1. t-HfO2 (112) slab in vacuum (P42/nmc, 8 cation layers), indexed with a = 3.6 Å, b = 3.6 Å, c = 5.2 Å, 3 × (O → 2 F) per 36 Å² surface cell on each side: r2SCAN+rVV10 (remark: not checked against measurements; it may have no barrier to the lower form; only metastable) average Bader charge per cation in cation layer 7 from the higher-E_vac surface 2.68 e, average Bader charge per cation in cation layer 8 from the higher-E_vac surface 2.73 e
2. C (Fd-3m, no. 227), substitutional Nb dopant (Nb_{C}), charge state -1, S = 1, approximately Td symmetry: hybrid DFT (HSE06) total spin population on the C atoms 0.74 electrons, total spin population on the Nb atoms 1.25 electrons
3. amorphous Ga-Zn-O with Ga:Zn = 1:2, Ga atom (bonded to 4 O; 2.92 Å from the defect) at interstitial H (charge +1; as a hydroxyl; nearest metals Zn at 2.4 Å, Ga at 2.4 Å, Zn at 2.5 Å, Zn at 2.7 Å and Ga at 2.9 Å): LAK on r2SCAN geometries (remark: such values missed their lab check; a learned potential made the glass) ⁷¹Ga quadrupole coupling constant (C_Q) -12.6 MHz
4. SiO2 on strained Si0.75Ge0.25(001) lattice-matched in plane to Si, O atom (bonded to 2 Si at 1.65 to 1.66 Å with an angle of 147°; 2.5 Å from the defect's centre; 1.2 Å into the amorphous SiO2 from the interface) at a Si dangling bond (backed by two Si and one Ge, a model of the Pb1 centre) with added OH (charge 0; 0.2 Å into the amorphous SiO2 from the interface) in a stack: r2SCAN ΔSCF on HSE06 geometries (remark: atoms' shifts narrowly missed their lab check; one small model of the interface; the alloy is an ordered stand-in) change in the same atom's O 1s binding energy on introducing the defect 0.39 eV
5. underdense amorphous InGaZnO4 of density 5.53 g/cm³, O atom (neighbours Ga at 1.87 Å (which has 4 O), Zn at 1.96 Å (4 O), Zn at 2.02 Å (4 O), Zn at 2.07 Å (4 O)), quenched structure 7, no defects, broadening of 1 eV, energy axis shifted so the ZnO peak matches experiment: r2SCAN with a full core hole (remark: such values missed their lab check; a learned potential made the glass) oxygen K-edge XAS onset (0.25 Mb cross-section threshold) 532.71 eV, centre of gravity of the oxygen K-edge X-ray absorption spectrum over 528–548 eV 538.74 eV, photon energy at the only peak of the oxygen K-edge X-ray absorption spectrum 534.8 eV
6. direct dissociation of CO* to adsorbed C and adsorbed O over Rh(100): RPBE//rev-vdW-DF2 (remark: not checked against measurements) ΔE of reaction with adsorbates at infinite separation 0.64 eV
7. GaMe3 adsorbed on chlorinated α-Al2O3(0001), with 5.1 terminal Cl and 5.1 bridging OH per nm², coverage 0.73 per nm², intact: ωB97M-V//r2SCAN+rVV10 (remark: not checked against measurements) adsorption energy E_ads (negative = exothermic) -0.47 eV
8. rutile SnO2 (P42/mnm, no. 136), Cd on the Sn site (Cd_{Sn}), charge 0, spin 1, about D2h symmetry, nucleus: O with 2 Sn at 2.04 Å and 1 Cd at 2.12 Å, 3.02 Å from the atom with the most spin, mean of 2 alike: hybrid DFT (HSE06) net p-electron spin within the atom's projector augmented-wave sphere 0.204 electrons
9. zinc-blende SiC, Cr on the Si site (Cr_{Si}), 3C polytype, charge +1, spin 1/2, about D2d symmetry, nucleus: Si with 4 C at 1.88 to 1.90 Å, 3.1 Å from the atom with the most spin, mean of 8 alike: PBEsol on HSE06 geometries site spin magnetisation (Voronoi-cell integration) 0.010 electrons
10. hexagonal La2O3 (P-3m1, no. 164), Ge on the La site (Ge_{La}), spin magnetic moments of 1 and 0 μB in charge states 0 and -1, respectively, metastable in charge state 0: HISS (remark: one charge is never the lowest (negative U); the host also self-traps holes; such barriers missed their lab check, and real ones can be far lower) classical hole trapping barrier from configuration-coordinate potential energy curves, defect charge -1 before capture 0.60 eV, Marcus hole-capture barrier, q = -1 0.43 eV
11. reaction Mo(CH2CHCH2)(Cp)* → Mo(CH2CHCH2)* + (Cp)* on Mo(111): harmonic transition-state theory on r2SCAN+rVV10//rev-vdW-DF2 (remark: the same calculation in rev-vdW-DF2 missed its lab check on barriers; an adsorbate's ring lies on the surface, and has nearly left its metal; DFT didn't follow the whole path) log₁₀ of the forward rate constant kf (s⁻¹) at 200 °C 1.7, log₁₀ of the forward rate constant kf (s⁻¹) at 300 °C 3.6, log₁₀ of the forward rate constant kf (s⁻¹) at 400 °C 4.9
12. aqueous cleavage of the Si-N bond of SiCl(OH)2-NHSiH3 (a cluster model of nitride with leftover Cl) by HF with H3PO4, microsolvated by 3 additional H2O, c(preassociated etchant) = 1 mol/L, associative path: PBE0-D3(BJ)/SMD//B3LYP-D4 (remark: this method missed its lab check; the change with temperature is unreliable; ωB97M-V's Si-N barriers are far below those from measured etch rates) log10 of the per-bond transition state theory rate in s⁻¹ at 80 °C with 1 M preformed etchant complex 3.7, log10 of the per-bond transition state theory rate in s⁻¹ at 160 °C with 1 M preformed etchant complex 3.4
13. SiO2/Si(110) stack, Si atom (bonded to 1 H at 1.51 Å, 1 O at 1.68 Å and 2 Si at 2.32 to 2.35 Å; bonded to the added H; 0.3 Å into the Si from the interface) at interstitial H (charge -1; 1.1 Å into the amorphous SiO2 from the interface) in a stack: r2SCAN ΔSCF on HSE06 geometries (remark: atoms' shifts narrowly missed their lab check; one small model of the interface; the frozen core made Si's shifts 12% too large in test molecules) change in the same atom's Si 2p binding energy on introducing the defect -0.66 eV
14. layered hexagonal GaN alloyed with Be and Hf (12.5% and 12.5% of the cation sublattice, respectively), flat layers imposed, zero stress, one Ga36Be6Hf6N48 special quasirandom structure (SQS): HSE06 on r2SCAN+rVV10 geometries (remark: this method missed its lab check) calculated VBM–CBM gap (counting any defect levels) 2.4 eV
15. reaction AlH2(Cp)* → AlH(Cp)* + H* on Al-terminated NiAl(100): optB88-vdW//rev-vdW-DF2 (remark: the same calculation in rev-vdW-DF2 missed its lab check) saddle-point energy with respect to the gaseous reactant -2.75 eV
16. h-BN (P63/mmc, no. 194), defect pair of Al on the B site and Be on the B site (Al_{B}–Be_{B}), at the measured lattice, charge +1, spin 1, about C1 symmetry, nucleus: N with 2 B at 1.44 to 1.45 Å and 1 Be at 1.58 Å, 2.73 Å from the atom with the most spin: hybrid DFT (HSE06) principal component of A(¹⁴N) with the smallest absolute value -3.91 MHz, intermediate-magnitude principal value of the ¹⁴N hyperfine tensor -4.01 MHz, A(¹⁴N) principal value (largest in magnitude) 28.6 MHz, core-polarization correction to the ¹⁴N Fermi-contact hyperfine coupling -10.8 MHz
17. reaction SiCl* + H* → HCl* + Si* on Ni/Si-terminated NiSi(010) (axes b < a < c): optB88-vdW//rev-vdW-DF2 (remark: the same calculation in rev-vdW-DF2 missed its lab check; only an estimate, as no saddle converged; the top lies below the separated reactants or products) activation barrier with respect to the separately adsorbed reactants 1.55 eV
18. Ni(CO)4(ads) → Ni(CO)3(ads) + CO(ads) on NiSi2(111) (Si termination, Si precoverage 15.6 nm⁻²), 1.15 nm² surface supercell: harmonic transition-state theory on RPBE//rev-vdW-DF2 log10 of the backward rate constant in site⁻¹ s⁻¹ at 300 °C and unit coverages 3.4, log10 of the reaction probability per incident gas molecule at 300 °C -15.7
19. V_N defect in the interface region of Al2O3 on Al0.25Ga0.75N(0001), depth 1.5 Å in the Al0.25Ga0.75N, Ga-polar (0001) face against Al2O3, interface 1: HISS (remark: one site in one model; a metastable level in HSE06; the defect moves or rebonds away from this site; a lower state of another sort isn't counted; the same calculation in HSE06 missed its lab check) (+3/+2) charge transition level above the VBM of Al0.25Ga0.75N 2.12 eV
20. (Na, Ta) co-substituted perovskite BaTiO3 (1 Na on Ba sites and 1 Ta on Ti sites per 8 formula units), one fully relaxed SQS supercell, Cm symmetry, apc ≤ bpc ≤ cpc: DFT (LDA) (remark: the same calculation in r2SCAN+rVV10 missed its lab check; the cell is polar, so this may be a frozen ferroelectric's response) soft phonon frequency for polarization along a 157 1/cm, soft TO mode frequency for E ∥ b 157 1/cm, soft-mode frequency along the c axis 200 1/cm, fractional soft-mode contribution to ε_ion along a 0.16, soft-mode dielectric strength normalised to the sum over all polar phonons (E ∥ b) 0.16, fractional soft-mode contribution to ε_ion along c 0.25
21. HfSiO4 (I41/amd), Er on Si's site: hybrid DFT (HSE06) (remark: this charge state isn't settled) nearest-neighbour Er–O distance, charge state 0 2.01 Å, distance of the Er atom from the lattice site, charge 0 0.53 Å, nearest-neighbour Er–O distance, charge state -1 1.99 Å, distance of the Er atom from the lattice site, charge -1 0.00 Å
22. the second transition state in the aqueous cleavage of the Si-Si bond of SiF3-SiH3 (a cluster model of silicon) by NH2O⁻, 3 further explicit waters, etchant at 1 mol/L, associative path; at this point: Si-O forms and H transfer: B3LYP-D4/C-PCM internuclear distance of the scissile Si–Si bond to the leaving group 2.355 Å, magnitude of the unstable-mode frequency 117 1/cm, r(Si–O, forming) 2.565 Å, entering group–reaction centre–leaving group angle 75 °
23. amorphous In-Zn-O with In:Zn = 1:1, O atom (bonded to 1 In and 3 Zn; 3.29 Å from the defect) at an O vacancy with one H 2.0 Å away (charge -1; as H on metal; the missing O was bonded to 1 In and 3 Zn; the metals nearest to the vacant site are In at 1.6 Å, Zn at 1.9 Å, Zn at 2.1 Å, Zn at 2.6 Å and Zn at 3.3 Å): DFT (r2SCAN) (remark: such values missed their lab check; a learned potential made the glass; it may ionize in a larger cell; metals trap two of the electrons, and in HSE06 such forms are almost never as stable as charge +1) ¹⁷O QCC (C_Q) 2.92 MHz, electric field gradient asymmetry parameter 0.22
24. rhombohedral LaAlO3 (R-3c), Ag on Al's site: r2SCAN with HSE06 band edges (remark: less sure for a partly filled d or f shell; r2SCAN misplaces the host's 4f levels; the host's gap may be too narrow) transition level ε(2-/-) measured from the VBM 3.22 eV, transition level ε(2-/-) measured down from the CBM 2.10 eV